Calculations on a carbon dopant on a silicon site paired with a germanium dopant on a silicon site in α-quartz silicon(IV) oxide in P3221, no. 154 (global-minimum configuration found for each charge state) with hybrid DFT (HSE06) (remark: not checked against measurements) yield an Ω_rel for q = +1 with E_F at the valence-band maximum of -16.2 Å^3 and a defect relaxation volume in charge state +1 at E_F = E_CBM of 0.6 Å^3.
Calculations on a magnesium dopant on a silicon site paired with a phosphorus dopant on a silicon site in 4H-carborundum (global-minimum configuration found for each charge state) with hybrid DFT (HSE06) (remark: not checked against measurements) yield an Ω_rel for q = -1 with E_F at the valence-band maximum of 4.9 Å^3, a defect relaxation volume in charge state -1 at E_F = E_CBM of 4.5 Å^3, a biaxial strain coefficient of the formation energy ((001) plane, tensile strain positive) in charge state -1, Fermi energy at the valence-band maximum of -119 meV/%, a minimum ∂E_form/∂ε over orientations, uniaxial tension along [100] with lateral relaxation, charge state -1, Fermi level at E_v of -61 meV/% and a strain coefficient of the formation energy (tension positive) for uniaxial loading along [100] with free lateral relaxation, most positive over orientations, charge -1, Fermi level at E_V of -40 meV/%.
With DFT (r2SCAN), we obtain for a lithium dopant on an aluminum site paired with a lithium dopant on an aluminum site in aluminium nitride (AlN) (global-minimum configuration found for each charge state) (remark: the pair may not be bound; not checked against measurements) an Ω_rel for q = -2 with E_F at the valence-band maximum of 7.2 Å^3, a defect relaxation volume in charge state -2 at E_F = E_CBM of -6.3 Å^3, a biaxial strain coefficient of the formation energy ((001) plane, tensile strain positive) in charge state -2, Fermi energy at the valence-band maximum of -400 meV/%, a minimum ∂E_form/∂ε over orientations, uniaxial tension along [100] with lateral relaxation, charge state -2, Fermi level at E_v of -166 meV/% and a strain coefficient of the formation energy (tension positive) for uniaxial loading along [100] with free lateral relaxation, most positive over orientations, charge -2, Fermi level at E_V of -132 meV/%.
Calculations on a nickel dopant on a zinc site in sphalerite (zinc(II) sulfide) (global-minimum configuration found for each charge state) with hybrid DFT (HSE06) (remark: not checked against measurements) yield a relaxation volume of the defect with charge 0 of -1.8 Å^3, a strain derivative of the formation energy in charge state 0 under tensile biaxial strain in the (001) plane of 7 meV/%, a strain derivative of the defect formation energy for uniaxial stress along [110] (tensile strain positive), charge state 0, minimum over defect orientations of -5 meV/% and a maximum ∂E_form/∂ε over orientations, uniaxial tension along [110] with lateral relaxation, charge state 0 of 12 meV/%.
Calculations on a fluorine dopant on an oxygen site paired with a nitrogen dopant on an oxygen site in cubic scandium(III) oxide in Ia-3, no. 206 (global-minimum configuration found for each charge state) with hybrid DFT (HSE06) (remark: not checked against measurements) yield an Ω_rel for q = -1 with E_F at the valence-band maximum of 6.9 Å^3 and a defect relaxation volume in charge state -1 at E_F = E_CBM of 5.6 Å^3.
Calculations on Ca on Ga's site next to Fe on Ga's site in wurtzite GaN in P63mc (in its lowest form at each charge) with hybrid DFT (HSE06) (remark: not checked against measurements) yield a relaxation volume of the defect with charge 0 of 10.5 Å^3, a strain derivative of the formation energy in charge state 0 under tensile biaxial strain in the (001) plane of -253 meV/%, a strain derivative of the defect formation energy for uniaxial stress along [100] (tensile strain positive), charge state 0, minimum over defect orientations of -90 meV/% and a maximum ∂E_form/∂ε over orientations, uniaxial tension along [100] with lateral relaxation, charge state 0 of -84 meV/%.
Calculations on an iridium dopant on a gallium site in gallium monoarsenide (GaAs) (global-minimum configuration found for each charge state) with DD-r²SCAN yield an Ω_rel for q = +1 with E_F at the valence-band maximum of -1.4 Å^3, a defect relaxation volume in charge state +1 at E_F = E_CBM of 16.7 Å^3, a lowest (most negative or least positive) strain derivative of the formation energy among defect orientations, (001) biaxial tension, charge state +1, Fermi level at the valence band maximum of -27 meV/%, a largest (most positive) strain derivative of the formation energy among defect orientations, (001) biaxial tension, charge state +1, Fermi level at the valence band maximum of 25 meV/%, a minimum ∂E_form/∂ε over orientations, uniaxial tension along [110] with lateral relaxation, charge state +1, Fermi level at E_v of -46 meV/% and a strain coefficient of the formation energy (tension positive) for uniaxial loading along [110] with free lateral relaxation, most positive over orientations, charge +1, Fermi level at E_V of 19 meV/%.
Calculations on a cadmium dopant on a gallium site paired with a magnesium dopant on a gallium site in gallium monophosphide (GaP) (global-minimum configuration found for each charge state) with DFT (r2SCAN) (remark: the pair may not be bound; not checked against measurements) yield an Ω_rel for q = -2 with E_F at the valence-band maximum of 16.5 Å^3, a defect relaxation volume in charge state -2 at E_F = E_CBM of 22.6 Å^3, a lowest (most negative or least positive) strain derivative of the formation energy among defect orientations, (001) biaxial tension, charge state -2, Fermi level at the valence band maximum of -111 meV/%, a largest (most positive) strain derivative of the formation energy among defect orientations, (001) biaxial tension, charge state -2, Fermi level at the valence band maximum of -90 meV/%, a minimum ∂E_form/∂ε over orientations, uniaxial tension along [110] with lateral relaxation, charge state -2, Fermi level at E_v of -55 meV/% and a strain coefficient of the formation energy (tension positive) for uniaxial loading along [110] with free lateral relaxation, most positive over orientations, charge -2, Fermi level at E_V of -39 meV/%.
Calculations on an aluminum dopant on an indium site paired with a molybdenum dopant on an indium site in bixbyite indium sesquioxide in Ia-3, no. 206 (global-minimum configuration found for each charge state) with DD-r²SCAN (remark: not checked against measurements) yield an Ω_rel for q = +1 with E_F at the valence-band maximum of -14.8 Å^3 and a defect relaxation volume in charge state +1 at E_F = E_CBM of -9.1 Å^3.
With hybrid DFT (HSE06), we obtain for carbon in an interstitial position in zircon-type ZrSiO4 (in the most stable geometry along its diffusion pathway) (remark: a rival form or path lies close; not checked against measurements) an Ω_rel for q = -2 with E_F at the valence-band maximum of 11.7 Å^3 and a defect relaxation volume in charge state -2 at E_F = E_CBM of 2.9 Å^3.
With hybrid DFT (HSE06), we obtain for arsenic on a lattice site paired with a carbon interstitial in carbon (C) in Fd-3m, no. 227 (global-minimum configuration found for each charge state) a relaxation volume of the defect with charge 0 of 20.6 Å^3, a minimum dE_f/dε over defect orientations for biaxial tensile strain in the (001) plane, charge state 0 of -1277 meV/%, a maximum dE_f/dε over defect orientations for biaxial tensile strain in the (001) plane, charge state 0 of -641 meV/%, a strain derivative of the defect formation energy for uniaxial stress along [110] (tensile strain positive), charge state 0, minimum over defect orientations of -697 meV/% and a maximum ∂E_form/∂ε over orientations, uniaxial tension along [110] with lateral relaxation, charge state 0 of -262 meV/%.
Calculations on I at a vacancy trap on the Al sublattice of nickel monoaluminide (NiAl) in Pm-3m, no. 221 (I with 8 Ni and 6 Al neighbors) with DFT (r2SCAN) (remark: rough, from a coarse k-mesh) yield a defect relaxation volume of 12.6 Å^3.
Calculations on an indium dopant on a zinc site paired with a sodium dopant on a zinc site in zinc monoxide (ZnO) (global-minimum configuration found for each charge state) with DD-r²SCAN (remark: not checked against measurements) yield a relaxation volume of the defect with charge 0 of 11.2 Å^3, a strain derivative of the formation energy in charge state 0 under tensile biaxial strain in the (001) plane of -154 meV/%, a strain derivative of the defect formation energy for uniaxial stress along [100] (tensile strain positive), charge state 0, minimum over defect orientations of -43 meV/% and a maximum ∂E_form/∂ε over orientations, uniaxial tension along [100] with lateral relaxation, charge state 0 of -42 meV/%.
With DFT (r2SCAN), we obtain for a gold dopant on a tin site in rutile tin(IV) oxide in P42/mnm, no. 136 (global-minimum configuration found for each charge state) (remark: not checked against measurements) a relaxation volume of the defect with charge 0 of 0.0 Å^3.
With DFT (r2SCAN), we obtain for a magnesium dopant on a germanium site in α-quartz germanium oxide in P3121, no. 152 (global-minimum configuration found for each charge state) (remark: not checked against measurements) an Ω_rel for q = -2 with E_F at the valence-band maximum of 5.7 Å^3, a defect relaxation volume in charge state -2 at E_F = E_CBM of -7.7 Å^3, a biaxial strain coefficient of the formation energy ((001) plane, tensile strain positive) in charge state -2, Fermi energy at the valence-band maximum of -39 meV/%, a minimum ∂E_form/∂ε over orientations, uniaxial tension along [100] with lateral relaxation, charge state -2, Fermi level at E_v of -21 meV/% and a strain coefficient of the formation energy (tension positive) for uniaxial loading along [100] with free lateral relaxation, most positive over orientations, charge -2, Fermi level at E_V of 3 meV/%.
Calculations on Li on Ga's site next to Zn on Ga's site in β-Ga2O3 in C2/m (in its lowest form at each charge) with DFT (r2SCAN) (remark: not checked against measurements) yield a relaxation volume of the defect with charge 0 of 7.7 Å^3.
Calculations on sulfur in an interstitial position in tantalum disilicide (TaSi2) in P6222, no. 180 (lowest-energy S defect, S replaces Si by kick-out, CN = 3 Si + 4 Ta, off-lattice displacement of host Si) with DFT (r2SCAN) (remark: rough, from a coarse k-mesh) yield a defect relaxation volume of 18.1 Å^3.
With DFT (r2SCAN), we obtain for a beryllium dopant on a gallium site in gallium(III) antimonide (GaSb) (global-minimum configuration found for each charge state) (remark: not checked against measurements) an Ω_rel for q = -1 with E_F at the valence-band maximum of -16.1 Å^3, a defect relaxation volume in charge state -1 at E_F = E_CBM of -38.7 Å^3, a biaxial strain coefficient of the formation energy ((001) plane, tensile strain positive) in charge state -1, Fermi energy at the valence-band maximum of 62 meV/% and a strain derivative of the defect formation energy under uniaxial tension along [110], charge state -1, Fermi level at the VBM of 30 meV/%.
Calculations on cobalt in an interstitial position in sinoite (disilicon dinitride oxide) (in the most stable geometry along its diffusion pathway) with DFT (PBEsol) (remark: a rival form or path lies close; not checked against measurements) yield a relaxation volume of the defect with charge 0 of -4.2 Å^3.
Calculations on a magnesium dopant on a zirconium site paired with an yttrium dopant on a zirconium site in monoclinic zirconium oxide (global-minimum configuration found for each charge state) with DFT (r2SCAN) (remark: the pair may not be bound; not checked against measurements) yield an Ω_rel for q = -3 with E_F at the valence-band maximum of 10.3 Å^3, a defect relaxation volume in charge state -3 at E_F = E_CBM of 9.9 Å^3, a biaxial strain coefficient of the formation energy ((001) plane, tensile strain positive) in charge state -3, Fermi energy at the valence-band maximum of -198 meV/% and a strain derivative of the defect formation energy under uniaxial tension along [100], charge state -3, Fermi level at the VBM of -160 meV/%.
Calculations on a carbon dopant on an oxygen site paired with a scandium dopant on a hafnium site in hafnium zirconate (HfZrO4) in Pc, no. 7 (chemically ordered alloy, most stable configuration at every charge state) with DD-r²SCAN (remark: the pair may not be bound; not checked against measurements) yield an Ω_rel for q = -3 with E_F at the valence-band maximum of 11.2 Å^3, a defect relaxation volume in charge state -3 at E_F = E_CBM of 4.7 Å^3, a biaxial strain coefficient of the formation energy ((001) plane, tensile strain positive) in charge state -3, Fermi energy at the valence-band maximum of -160 meV/% and a strain derivative of the defect formation energy under uniaxial tension along [100], charge state -3, Fermi level at the VBM of 28 meV/%.
With RPBE, we obtain for S trapped at a vacancy in Co in P63/mmc (ferromagnetic, S next to 12 Co) (remark: rough, from a coarse k-mesh) a defect relaxation volume of 1.2 Å^3.
With hybrid DFT (HSE06), we obtain for a fluorine dopant on an oxygen site paired with a silicon dopant on an yttrium site in C-type yttrium(III) oxide (global-minimum configuration found for each charge state) (remark: not checked against measurements) a relaxation volume of the defect with charge 0 of -1.9 Å^3, a minimum dE_f/dε over defect orientations for biaxial tensile strain in the (001) plane, charge state 0 of -4 meV/%, a maximum dE_f/dε over defect orientations for biaxial tensile strain in the (001) plane, charge state 0 of 41 meV/%, a strain derivative of the defect formation energy for uniaxial stress along [110] (tensile strain positive), charge state 0, minimum over defect orientations of -64 meV/% and a maximum ∂E_form/∂ε over orientations, uniaxial tension along [110] with lateral relaxation, charge state 0 of 97 meV/%.
Calculations on P on Te's site in zinc-blende CdTe in F-43m (in its lowest form at each charge) with DD-r²SCAN (remark: not checked against measurements) yield an Ω_rel for q = -1 with E_F at the valence-band maximum of -23.2 Å^3, a defect relaxation volume in charge state -1 at E_F = E_CBM of -36.7 Å^3, a biaxial strain coefficient of the formation energy ((001) plane, tensile strain positive) in charge state -1, Fermi energy at the valence-band maximum of 40 meV/% and a strain derivative of the defect formation energy under uniaxial tension along [110], charge state -1, Fermi level at the VBM of 20 meV/%.